Ba2OF2 (space group Ibam) was studied in r2SCAN meta-GGA, where its nearest-neighbour Ba–O distance equals 2.50 Å and its nearest-neighbour Ba–F distance equals 2.63 Å.
SnCa2SrTe4 (space group P2/m) was studied in r²SCAN+rVV10, where its effective mass of electrons equals 0.39 mₑ.
Ga4RuSc5 (space group P4/mmm) was studied in r2SCAN meta-GGA, where its K0 equals 95 GPa.
Na(C2H5O2N)(NO3) (space group Cc) was studied in r2SCAN meta-GGA, where its H 1s electron count per atom (filled states) equals 0.5 and its occupied H 1s band centre relative to the VBM equals -6.28 eV.
AlN (space group P42/mnm) was studied in r2SCAN meta-GGA, where its effective mass of electrons equals 0.36 mₑ.
Within r2SCAN meta-GGA, AuTiSc2N (space group P4/mmm) is found to have a scandium 3d density of states at the Fermi energy per eV per scandium atom of 0.54, a titanium 3d density of states at the Fermi energy per eV per titanium atom of 1.07, a gold 5d density of states at the Fermi energy per eV per gold atom of 0.10 and a nitrogen 2p density of states at the Fermi energy per eV per nitrogen atom of 0.033.
Ti3PtBe8 (space group R3m) was studied in r2SCAN meta-GGA, where its formation energy from the elements equals -0.41 eV/atom.
CoK2O3 (space group Cmcm) was studied in r²SCAN+U, where its formation energy from the elements equals -1.39 eV/atom.
Al6Ga12In (space group R-3m) was studied in r2SCAN meta-GGA, where its In 5s electron count per atom (filled states) equals 1.1, its In 5s-band center vs. EF (occupied states) equals -5.10 eV, its In 5p electron count per atom (filled states) equals 1.7, its In 5p-band center vs. EF (occupied states) equals -3.39 eV, its Ga 4s electron count per atom (filled states) equals 1.1 and its Ga 4s-band center vs. EF (occupied states) equals -5.79 eV.
Within r²SCAN+U+rVV10, MoCoRbCl6 (space group C2) is found to have an E above hull of 24 meV per atom and a ρ of 2.95 g/cc.
Within r2SCAN meta-GGA, Co2MgY2 (space group Immm) is found to have a Co–Co nearest-neighbor distance of 2.22 Å, a nearest-neighbour Mg–Co distance of 2.74 Å and a nearest-neighbour Y–Co distance of 2.95 Å.
Within r²SCAN+rVV10, Ag2ZnAuCl6 (space group P1) is found to have a V/N of 24.1 Å³ per atom.